Simulation summary

## Pr2CoTiO6 in P21/c
r²SCAN+U results
Ti quadrupolar coupling magnitude: 4.60 MHz
highest nuclear quadrupole resonance frequency of titanium: 0.915 MHz

## HfNiP in P63/mmc
r²SCAN results
Ni quadrupolar coupling magnitude: 2.53 MHz
highest nuclear quadrupole resonance frequency of nickel: 1.26 MHz
electric field gradient Vzz at P: 1.68 ×10²¹ V/m²
P quadrupolar asymmetry parameter ηQ: 0.00

## Zr2NiAl5 in Pbam
r²SCAN results
Ni quadrupolar coupling magnitude: 12.1 MHz
highest nuclear quadrupole resonance frequency of nickel: 6.06 MHz

## ScMnGa in P63/mmc
r²SCAN results
Mn quadrupolar coupling magnitude: 49.4 MHz
highest nuclear quadrupole resonance frequency of manganese: 14.7 MHz
electric field gradient Vzz at Ga: 8.33 ×10²¹ V/m²
Ga quadrupolar asymmetry parameter ηQ: 0.17
Ga quadrupolar coupling magnitude: 34.5 MHz
highest nuclear quadrupole resonance frequency of gallium: 17.3 MHz

## TiTaNi4 in P4/mmm
r²SCAN results
Ta quadrupolar coupling magnitude: 441 MHz
highest nuclear quadrupole resonance frequency of tantalum: 94.5 MHz

## MgAu8Zn2 in C2/m
r²SCAN results
Zn quadrupolar coupling magnitude: 6.75 MHz
highest nuclear quadrupole resonance frequency of zinc: 1.88 MHz

## Ca12Cu6Al in Im-3
r²SCAN results
Cu quadrupolar coupling magnitude: 17.2 MHz
highest nuclear quadrupole resonance frequency of copper: 8.62 MHz
electric field gradient Vzz at Al: 0.00 ×10²¹ V/m²

## CaZrSb in P4/nmm
r²SCAN+rVV10 results
Zr quadrupolar coupling magnitude: 13.1 MHz
highest nuclear quadrupole resonance frequency of zirconium: 3.92 MHz
electric field gradient Vzz at Sb: 0.79 ×10²¹ V/m²
Sb quadrupolar asymmetry parameter ηQ: 0.00
Sb quadrupolar coupling magnitude: 10.4 MHz
highest nuclear quadrupole resonance frequency of antimony: 3.13 MHz

## TiNb14Al in P4/mmm
r²SCAN results
Al quadrupolar coupling magnitude: 0.415 MHz
highest nuclear quadrupole resonance frequency of aluminum: 0.125 MHz

## NaTlCaCl6 in P-31c
r²SCAN+rVV10 results
Cl quadrupolar coupling magnitude: 24.9 MHz
highest nuclear quadrupole resonance frequency of chlorine: 13.0 MHz

## Ba2CaCr2F14 in P2/c
r²SCAN+U results
Ca quadrupolar coupling magnitude: 4.63 MHz
highest nuclear quadrupole resonance frequency of calcium: 0.938 MHz
electric field gradient Vzz at Cr: -10.1 ×10²¹ V/m²
Cr quadrupolar asymmetry parameter ηQ: 0.46
Cr quadrupolar coupling magnitude: 36.6 MHz
highest nuclear quadrupole resonance frequency of chromium: 18.9 MHz

## CsBeF3 in Pnma
r²SCAN results
Be quadrupolar coupling magnitude: 0.460 MHz
highest nuclear quadrupole resonance frequency of beryllium: 0.246 MHz

## CaLaAuTe3 in P21/m
r²SCAN+rVV10 results
La quadrupolar coupling magnitude: 6.33 MHz
highest nuclear quadrupole resonance frequency of lanthanum: 1.26 MHz

## Ba3In2Ge2 in Immm
r²SCAN results
Ge quadrupolar coupling magnitude: 26.7 MHz
highest nuclear quadrupole resonance frequency of germanium: 4.31 MHz

## BaCaMg2Sn2 in P-3m1
r²SCAN results
Ca quadrupolar coupling magnitude: 0.049 MHz
highest nuclear quadrupole resonance frequency of calcium: 0.010 MHz
electric field gradient Vzz at Mg: 1.53 ×10²¹ V/m²
Mg quadrupolar asymmetry parameter ηQ: 0.00
Mg quadrupolar coupling magnitude: 7.36 MHz
highest nuclear quadrupole resonance frequency of magnesium: 2.21 MHz

## Ba2PtBi6 in P-3m1
r²SCAN+rVV10 results
Bi quadrupolar coupling magnitude: 356 MHz
highest nuclear quadrupole resonance frequency of bismuth: 55.6 MHz